Simulation summary

Compound & Symmetry & System & Functional & Remark & Result \\
\hline
tetragonal BaTiO3 & P4mm & Nb on Ti's site, in the growth that favours it most & r2SCAN with HSE06 band edges & further charges may be stable; By its imaginary polar vibration the perfect crystal would distort at 0 K, and these numbers are for the undistorted form & formation energy for E$_{F}$ in the middle of the band gap -1.37 eV \\
SrLa2WO7 & P21/c & electrons & r2SCAN + SOC & The electrons are so heavy that they may hop rather than move in bands, which the calculation assumes & peak τ-scaled power factor σS²/τ at room temperature 7.1 ×10¹⁰ W/(m K² s); peak τ-scaled power factor σS²/τ at 600 K 9.0 ×10¹⁰ W/(m K² s); peak τ-scaled power factor σS²/τ at 900 K 8.7 ×10¹⁰ W/(m K² s) \\
CaIrIn4 & Pmma & electrons & HSE06 + SOC & - & thermoelectric power (TEP) at 600 K with doping of 1e+18 per cubic centimetre 3 μV/K; thermoelectric power (TEP) at 600 K with doping of 1e+19 per cubic centimetre 3 μV/K; thermoelectric power (TEP) at 600 K with doping of 1e+20 per cubic centimetre 3 μV/K; thermoelectric power (TEP) at 600 K with doping of 1e+21 per cubic centimetre 6 μV/K \\
triclinic MgGaAlTeSe$_{3}$ & P1, triclinic & - & r2SCAN+rVV10 & - & root mean square displacement (RMSD) of Al along the crystallographic a axis at 298 K 0.115 Å; √⟨u_b²⟩ of Al at 298 K 0.114 Å; √⟨u_c²⟩ of Al at 298 K 0.103 Å; root mean square displacement (RMSD) of Te along the crystallographic a axis at 298 K 0.108 Å; √⟨u_b²⟩ of Te at 298 K 0.108 Å; √⟨u_c²⟩ of Te at 298 K 0.116 Å \\
orthorhombic CaAu$_{2}$Zn$_{5}$ & Immm, orthorhombic & - & r2SCAN meta-GGA & - & abs(C$_{Q}$) for Au 221 MHz; highest nuclear quadrupole resonance frequency of gold 122 MHz \\
rhombohedral CuAu$_{2}$Zn$_{4}$ & R-3m, rhombohedral & 197Au nuclear gamma resonance (NGR) spectrum & r2SCAN meta-GGA & - & Au quadrupole splitting 0.11 mm/s; V$_{zz}$(Au) 1.02 ×10²¹ V/m²; η of the EFG at Au 0.00 \\
orthorhombic SrV$_{3}$O$_{9}$ & C222$_{1}$, orthorhombic & - & r2SCAN shifted to the HSE06 gap & - & direct absorption coefficient at 589 nm 19 per μm \\
orthorhombic YZr$_{2}$Ir$_{2}$In$_{3}$ & Amm2, orthorhombic & - & r2SCAN meta-GGA & - & V$_{zz}$(Ir) 28.5 ×10²¹ V/m²; η of the EFG at Ir 0.13; abs(C$_{Q}$) for Ir 562 MHz; highest nuclear quadrupole resonance frequency of iridium 282 MHz \\